Formula; Symmetry; Case; Method; Result
Fe1 Mn1 P2; Pmn2₁; [001]–[100] shear strain: +4.5%; DFT-PBEsol; "average distance from each atom to its closest neighbor 2.222 Å; shortest Mn–X distance (X in the first shell) 2.221 Å; longest Mn bond length in the first coordination shell 2.324 Å"
Pb9TiO11; P4; -2.25% biaxial strain in the (001) plane, other dimensions held; PBE+D3(BJ); "average distance from each atom to its closest neighbor 2.191 Å; shortest Pb–X distance (X in the first shell) 2.295 Å; longest Pb bond length in the first coordination shell 2.412 Å"
As4 Cu7 Mn1; Amm2; keeping the MnCu₇Sb₄ lattice; DFT-PBE; "average distance from each atom to its closest neighbor 2.616 Å; average distance from the As site to its 9 nearest neighbors 2.738 Å"
TaNb6N7; P-6m2; +2.4% biaxial strain in the (0001) plane, other dimensions held; DFT-PBE; "average distance from each atom to its closest neighbor 2.265 Å; shortest Nb–X distance (X in the first shell) 2.265 Å; longest Nb bond length in the first coordination shell 2.276 Å"
CoNi2TiAl4; Pmmm; on the lattice of CoNi2CuAl4; DFT-PBEsol; "average distance from each atom to its closest neighbor 2.449 Å; average distance from the Ti site to its 8 nearest neighbors 2.587 Å"
Ba1 O6 Sr1 Ti2; Cm; (001) biaxial strain, ε_∥ = +4.5%, ε_⊥ = 0; DFT-PBEsol; "average distance from each atom to its closest neighbor 2.036 Å; shortest O–X distance (X in the first shell) 1.842 Å; longest O bond length in the first coordination shell 2.291 Å"
Ge3 Ir1 La1; I4mm; keeping the LaIrSi₃ lattice; DFT-PBE; "average distance from each atom to its closest neighbor 2.539 Å; mean radius of the first coordination shell around the germanium site 2.535 Å"
Ga2 N4 Sc1 Y1; P4/mmm; keeping the YScAl₂N₄ lattice; DFT-PBEsol; "average distance from each atom to its closest neighbor 2.150 Å; average distance from the Ga site to its 6 nearest neighbors 2.222 Å"